Q: What does BEEF-vdW on rescaled rev-vdW-DF2 geometries give for a single Ir dopant replacing a host atom 0.7 Å under the Ru(10-10) surface (remark: the same calculation in rev-vdW-DF2 missed its lab check on pure metals)?
A: The substitutional energy of Ir at the Ru site (μ_Ir and μ_Ru from the pure solids) is -0.29 eV and the segregation energy ΔE_seg referenced to a like site 4.6 Å beneath the surface (negative values favour this site) is -0.06 eV.

Task: estimate the RPBE on r2SCAN geometries result for amorphous Ni50Zr50 with one Ni atom replaced by Ge (site average) (remark: not checked against measurements; a learned potential made the glass; only 2 sites gave a value).
Answer: substitution energy relative to bulk Ge and bulk Ni -0.43 eV

Task: estimate the BEEF-vdW on rescaled rev-vdW-DF2 geometries result for C49-TiSi2(021), Si-terminated, with one Si at 0.3 Å depth replaced by Ir (axis setting a < c < b) (remark: the same calculation in rev-vdW-DF2 missed its lab check on pure metals; the real surface would probably be partly covered by its own adatoms).
Answer: substitutional energy of Ir at the Si site (μ_Ir and μ_Si from the pure solids) 0.07 eV and segregation energy ΔE_seg referenced to a like site 5.1 Å beneath the surface (negative values favour this site) -0.12 eV

Task: estimate the r2SCAN result for Si on Ni's site in amorphous Ni55W45 (mean over sites) (remark: not checked against measurements; a learned potential made the glass).
Answer: substitution energy relative to bulk Si and bulk Ni -1.17 eV

Q: What does BEEF-vdW on rescaled rev-vdW-DF2 geometries give for a single Ir_Ti substitution 2.2 Å below the (100) surface of TiN (remark: the same calculation in rev-vdW-DF2 missed its lab check on pure metals)?
A: The substitutional energy of Ir at the Ti site (μ_Ir and μ_Ti from the pure solids) is 6.26 eV and the segregation energy ΔE_seg referenced to a like site 4.2 Å beneath the surface (negative values favour this site) is -0.43 eV.

Task: estimate the r2SCAN result for amorphous NbN with one Nb atom replaced by Re (site average) (remark: not checked against measurements; a learned potential made the glass).
Answer: substitution energy relative to bulk Re and bulk Nb 2.61 eV

Q: What does r2SCAN+rVV10 on rescaled rev-vdW-DF2 geometries give for Pd in place of one Al atom 4.7 Å below the Al-terminated θ-CuAl2(001) surface (remark: the same calculation in rev-vdW-DF2 missed its lab check on pure metals)?
A: The substitutional energy of Pd at the Al site (μ_Pd and μ_Al from the pure solids) is -0.81 eV.

Task: estimate the r2SCAN+rVV10 on rescaled rev-vdW-DF2 geometries result for a single Nb dopant replacing a host atom 3.8 Å under the Ir(100) surface (remark: the same calculation in rev-vdW-DF2 missed its lab check on pure metals; the real surface reconstructs, unlike this one).
Answer: substitutional energy of Nb at the Ir site (μ_Nb and μ_Ir from the pure solids) -1.89 eV